{"formula": "TmZnSn2", "sg": "#129", "xc": "PBEsol+SOC", "density of states within about 0.2 eV of the Fermi level [states/eV per atom]": 2.424, "largest spin moment on one atom [μB]": 1.101, "largest orbital moment on one atom, in size [μB]": 2.038}
{"formula": "SrBiCuS3", "sg": "#63", "xc": "PET-OMat-S (machine-learned potential)", "formation energy [eV/atom]": -0.9}
{"formula": "YPdAuIn", "sg": "#216", "xc": "DFT-r2SCAN", "lattice constant a [Å]": 6.852, "density [g/cm³]": 10.47, "mean distance to the nearest neighbour [Å]": 2.967, "shortest distance between two atoms [Å]": 2.967}
{"formula": "SiS2", "sg": "#33", "xc": "DFT-HSE06", "computed band gap [eV]": 4.2}
{"formula": "Ag2PO4", "sg": "#70", "case": "(001) slab, 14.8 Å thin film", "xc": "DFT (LDA)", "density of states within about 0.2 eV of the Fermi level [states/eV per atom]": 0.471}
{"formula": "CaGaAlS4", "sg": "#15", "case": "Co_Ga defect, 1/6 substitution", "xc": "DFT-HSE06", "remark": "doubtful", "computed widest gap near the Fermi level [eV]": 1.693}
{"formula": "RbNa4I5", "sg": "#12", "case": "(010) slab, 4.6 Å thin film", "xc": "PET-OMAD-S (machine-learned potential)", "surface energy [J/m2]": 0.2}
{"formula": "GdRuO4", "sg": "#14", "case": "(001) slab, 7.2 Å thin film", "xc": "DFT-r2SCAN", "remark": "not the ground state; doubtful: the run may have ended in a false, metastable or unconverged electronic or spin state", "electron affinity [eV]": 4.6}